Calculated properties

Calculations on a defect pair of Al replacing Si and F replacing O (AlSi–FO) in alpha-quartz silicon(IV) oxide (P3_221) (charge +1, spin 1/2, about C1 symmetry, nucleus: O with 1 Si at 1.65 Å and 1 Al at 1.72 Å, with the most spin) with r²SCAN on HSE06 geometries (remark: HSE06, which gave the structure, may spread the hole too far; the sign means little, as η is near 1) yield a quadrupole coupling eQVzz/h of ¹⁷O of 5.51 MHz.

Calculations on a Fe interstitial (Fe_i) in monoclinic hafnium(IV) oxide (P2_1/c) (charge +1, spin 3/2, about Ci symmetry, nucleus: O with 1 Fe at 2.01 Å and 3 Hf at 2.09 to 2.18 Å, 2.01 Å from the atom with the most spin, mean of 2 alike) with DD-PBE0 on HSE06 geometries (remark: the sign means little, as η is near 1) yield a quadrupole coupling eQVzz/h of ¹⁷O of -1.30 MHz.